DFT results

With PET-OMat-S (machine-learned potential), we obtain for Cd replacing In (CdIn) in InPd2Yb2 (P4/mbm) (on 1 of 6 sublattice sites) (remark: doubtful: it relaxed to a cell whose proportions differ from the given one's by over 8%) a substitutional energy of 0.3 eV.
Calculations on Hg substituting for In (site 2 of 2) in In3AlSb4 (I-42m) (1 in 12) with PBEsol yield a substitutional energy of 0.6 eV.